compound, space group, functional, remark, result, experiment
CrF2, P2_1/c, r²SCAN+U, -, largest atomic magnetic moment 3.12 μ_B; μ_0M 1.19 T; E(lowest non-FM order) − E(FM) 2 meV per magnetic atom, "ordered moment 3.96 μB (distorted rutile, for Cr)"
F6LaNi, P-1, r²SCAN+U, -, largest atomic magnetic moment 0.92 μ_B; μ_0M 0.00 T; E(lowest non-FM order) − E(FM) -1 meV per magnetic atom, -
FeO4RuSr2, I4/mmm, DFT (r2SCAN), -, largest atomic magnetic moment 3.25 μ_B; μ_0M 0.00 T; E(lowest non-FM order) − E(FM) -9 meV per magnetic atom, -
CrGa2S4, C2/m, r²SCAN+rVV10, -, largest atomic magnetic moment 3.27 μ_B; μ_0M 0.00 T, -
Ba2PtRh3, R-3m, DFT (r2SCAN), the magnetic order is undecided, largest atomic magnetic moment 0.20 μ_B; μ_0M 0.05 T; magnitude of the spin polarization at the Fermi level 38 %; E(lowest non-FM order) − E(FM) 1.3 meV per magnetic atom, -
KO3Pt, Pm-3m, DFT (r2SCAN), -, largest atomic magnetic moment 0.61 μ_B; μ_0M 0.32 T; magnitude of the spin polarization at the Fermi level 65 %; E(lowest non-FM order) − E(FM) 64 meV per magnetic atom, -
Lu2Te7, C2/m, r²SCAN+rVV10, -, largest atomic magnetic moment 0.20 μ_B; magnitude of the spin polarization at the Fermi level 0.0 %, -
CrS2Tl, R-3m, r²SCAN+rVV10, the magnetic order is undecided, largest atomic magnetic moment 2.82 μ_B; μ_0M 0.43 T; magnitude of the spin polarization at the Fermi level 84 %; E(lowest non-FM order) − E(FM) 2 meV per magnetic atom, "CrS2Tl (phase not stated): saturation moment per atom 0.497 μB (powder, 3 K)"
LiFe2O3, Immm, DFT (r2SCAN), -, largest atomic magnetic moment 3.59 μ_B; μ_0M 0.00 T; E(lowest non-FM order) − E(FM) -91 meV per magnetic atom, -
H2O3V, Cmcm, r²SCAN+D4, -, largest atomic magnetic moment 0.78 μ_B; μ_0M 0.00 T; E(lowest non-FM order) − E(FM) -8.9 meV per magnetic atom, -
CSc3Zn, Pm-3m, DFT (LDA), -, largest atomic magnetic moment 0.13 μ_B; μ_0M 0.12 T; magnitude of the spin polarization at the Fermi level 48 %; E(lowest non-FM order) − E(FM) 5 meV per magnetic atom, -
BiLiMn, P4/nmm, r²SCAN+rVV10, -, largest atomic magnetic moment 4.31 μ_B; μ_0M 0.00 T; E(lowest non-FM order) − E(FM) -262 meV per magnetic atom, -
Cr(SH)S, R3m, r²SCAN+rVV10, -, largest atomic magnetic moment 2.73 μ_B; μ_0M 0.00 T; E(lowest non-FM order) − E(FM) -4 meV per magnetic atom, -
Ag2LaPdY2, P4/mmm, DFT (r2SCAN), the magnetic order is undecided, largest atomic magnetic moment 0.14 μ_B; μ_0M 0.02 T; magnitude of the spin polarization at the Fermi level 9 %; E(lowest non-FM order) − E(FM) 0.0 meV per magnetic atom, -
CaNi2O6Pr, R32, DFT (r2SCAN), 4f moments left out, largest atomic magnetic moment 0.61 μ_B; μ_0M 0.11 T; magnitude of the spin polarization at the Fermi level 100 %; E(lowest non-FM order) − E(FM) 27 meV per magnetic atom, -
Br5Li3Mn, P1, r²SCAN+U, the magnetic order is undecided, largest atomic magnetic moment 4.44 μ_B; μ_0M 0.23 T; E(lowest non-FM order) − E(FM) 0.0 meV per magnetic atom, -